{"compound": "TaNaOCl4", "space_group": "C2, No. 5", "system": "-1.6% equibiaxial strain in (100)", "method": "rVV10", "strain normal to the (100) plane [%]": 0.985}
{"compound": "SnCaNa2STe3", "space_group": "Cm, No. 8", "system": "+3% equibiaxial strain in (100)", "method": "r2SCAN", "strain normal to the (100) plane [%]": -3.055}
{"compound": "CsH2N", "space_group": "Cm, No. 8", "system": "+1% equibiaxial strain in (100)", "method": "r2SCAN", "strain normal to the (100) plane [%]": -0.968}
{"compound": "HgMoO4 (mercuric molybdate)", "space_group": "C2/c, No. 15", "system": "+2.4% equibiaxial strain in (100)", "method": "r2SCAN", "strain normal to the (100) plane [%]": -1.679}